## HfZrTiPd4As4 [No. 6], Y-for-Zr substitution, 1 out of 4
r2SCAN+D3(BJ) results
computed energy separation between the highest filled and lowest empty states: 0.000 eV

## Bi3Sb3Se2Te7 [No. 156], I-for-Te substitution (site 3 of 7), 1 out of 21
PBEsol+D3 results
computed energy separation between the highest filled and lowest empty states: 0.000 eV

## Hf2Sn2S7Se [No. 6], neutral missing S atom (site 7 of 7), 24 atoms per supercell
r2SCANh results
computed energy separation between the highest filled and lowest empty states: 0.000 eV

## In6NP2As3 [P1], neutral P vacancy (site 1 of 2), 24-atom cell
hybrid DFT (HSE06) results
computed energy separation between the highest filled and lowest empty states: 0.000 eV

## Ta2RuSi2 [No. 12], Ge-for-Si substitution, 1 out of 12
DFT (LDA) results
computed energy separation between the highest filled and lowest empty states: 0.000 eV

## LaPS [No. 62], Ge-for-P substitution, 1 out of 8
GAM results
remark: doubtful: the moment doesn't fit the electron count, so bands are partly filled on this k-mesh
computed energy separation between the highest filled and lowest empty states: 0.000 eV

## Ga6AlP6As [No. 160], neutral missing Ga atom (site 4 of 6), 42 atoms per supercell
r2SCAN+rVV10 results
computed energy separation between the highest filled and lowest empty states: 0.000 eV

## MgCdSi2P4 [No. 82], Sb-for-Cd substitution, 1 out of 4
HLE16 results
computed energy separation between the highest filled and lowest empty states: 0.000 eV

## Na5NpO6 [C2/m], neutral O vacancy (site 2 of 2), 36-atom cell
hybrid DFT (HSE06) results
computed energy separation between the highest filled and lowest empty states: 2.005 eV
net μ_spin per cell: 2 Bohr magnetons
maximum local spin moment: 1.254 Bohr magnetons

## stannite Cu2HgSnSe4 [I-42m], Zn substituting for Cu, 1 in 8
DFT (r2SCAN) results
computed energy separation between the highest filled and lowest empty states: 0.000 eV

## B-tantalum pentoxide, Mo-for-Ta substitution, doped with 12.5% molybdenum
DD-r2SCANH results
computed energy separation between the highest filled and lowest empty states: 2.466 eV
net μ_spin per cell: 1 Bohr magnetons
maximum local spin moment: 0.845 Bohr magnetons

## Gd3Cu3Sb4 [No. 220], Sn-for-Sb substitution, 1 out of 16
DFT-PBEsol results
computed energy separation between the highest filled and lowest empty states: 0.000 eV

## Te2Br (ditellurium bromide) [No. 62], I-for-Br substitution (site 2 of 2), 1 out of 16
DFT (LDA) results
computed energy separation between the highest filled and lowest empty states: 0.140 eV

## Ba3Al2Sn3 [P21/m], La substituting for Ba (9-fold site), 1 in 12
DFT-PBEsol results
computed energy separation between the highest filled and lowest empty states: 0.000 eV

## In4Ga3As7 [No. 8], Pb-for-In substitution (site 3 of 4), 1 out of 12
r2SCAN+rVV10 results
computed energy separation between the highest filled and lowest empty states: 0.000 eV

## chalcopyrite ZnSiAs2 [I-42d], Nb substituting for Zn, 6.25% Nb
HISS results
computed energy separation between the highest filled and lowest empty states: 0.799 eV
net μ_spin per cell: 1 Bohr magnetons
maximum local spin moment: 0.692 Bohr magnetons